Formula & Case & Method & Remark & Result \\
\hline
amorphous HfO2 with 6.7 OH per nm² & reaction HfCl4 → HfCl3* + Cl* at a full inhibitor layer of pinacolborane (bound by HBpin + H* → BC6H12O2* + H2; 3.3 per nm²), 1.19 nm² cell, gas at 10 Pa & transition-state theory on HSE06-D3(BJ)//r²SCAN+rVV10 & not checked against measurements; from a constrained structure, not a true saddle; one patch of a glass that a learned potential made; the final products' energy is unknown; the top may be a constrained point on the way into the layer; with estimated vibrations & log10 of the net rate per site in s⁻¹, ignoring competing reactions (150 °C) -35.6; log10 of the net rate per site in s⁻¹, ignoring competing reactions (250 °C) -29.0; log10 of the net rate per site in s⁻¹, ignoring competing reactions (350 °C) -24.5 \\
amorphous SiO2 with 4.1 OH per nm² & reaction O-H* + Cu(dmap)2 → O-Cu(dmap)* + Hdmap (Cu(dmap)2 = bis(1-dimethylamino-2-propoxo)copper), 1.45 nm² cell, gas at 10 Pa & transition-state theory on rev-vdW-DF2//r²SCAN+rVV10 & this method missed its lab check on sticking probabilities; no saddle was found; one patch of a glass that a learned potential made; the slab has a lower form & log10 of the net rate per site in s⁻¹, ignoring competing reactions (150 °C) 4.2; log10 of the net rate per site in s⁻¹, ignoring competing reactions (250 °C) 4.1; log10 of the net rate per site in s⁻¹, ignoring competing reactions (350 °C) 4.1; log10 of the net rate per site in s⁻¹, ignoring competing reactions (450 °C) 4.1 \\